Computed values

- NbPdTiZn in P4mm: r2SCAN meta-GGA bare intraband plasma frequency ħω_p 3.95 eV, minimum principal-axis bare plasma energy ħω_p,min 3.63 eV, ħω of the lowest plasmon 13.96 eV, localized surface plasmon resonance quality factor −ε1/ε2 at 633 nm 0.33, total solar absorptance of an opaque surface 37 %, luminous transmittance of a 10 nm thick film 21 %
- Ba3Ga3Zn2 in C2/m: r2SCAN meta-GGA (remark: metallic, and in good metals electrons carry most of the heat) Pugh's ratio B/G 1.78, longitudinal elastic wave velocity (vl) 3.26 km s⁻¹, speed of sound (transverse waves) 1.84 km s⁻¹, average sound velocity 2.05 km s⁻¹, Debye temperature (ΘD) 197 K, κL,min 0.40 W/(m·K)
- Li2RhSi2 in R-3m: r2SCAN meta-GGA volume-normalised absorption cross-section of a small spherical particle in water over 400–700 nm 16 μm²/μm³, volume-normalised absorption cross-section of a small spherical particle in water over 700–1350 nm 12 μm²/μm³
- CdTe5Zn4 in P3m1: r2SCAN+rVV10 shifted to the HSE06 gap no(589 nm) 2.98, c-axis refractive index at 589 nm 3.04
- Ti2MnCo in Fm-3m: r2SCAN meta-GGA magnetic moment 0.00 μB/atom
- NbO6SrTe in P-31c: r2SCAN meta-GGA plasma energy ħω_p 1.53 eV, Fermi-surface rms average of vF 1.84 ×10⁵ m/s, bulk resistivity × electron mean free path 40.4 ×10⁻¹⁶ Ω m², minimum plasma energy ħω_p 0.34 eV, maximum Drude plasma frequency 1.86 eV, electrical resistivity times electron mean free path (ρ·λ) for transport along the best axis 27.6 ×10⁻¹⁶ Ω m²
- BS5Sc6 in C2/m: r2SCAN meta-GGA plasma energy ħω_p 4.21 eV, Fermi-surface rms average of vF 5.57 ×10⁵ m/s, bulk resistivity × electron mean free path 15.9 ×10⁻¹⁶ Ω m², minimum plasma energy ħω_p 4.10 eV, maximum Drude plasma frequency 4.33 eV, electrical resistivity times electron mean free path (ρ·λ) for transport along the best axis 14.8 ×10⁻¹⁶ Ω m²
- CLa6S2Se3 in C2/m: r2SCAN+rVV10 real part of the relative permittivity at 633 nm 1.2, ε2 at 633 nm 3.1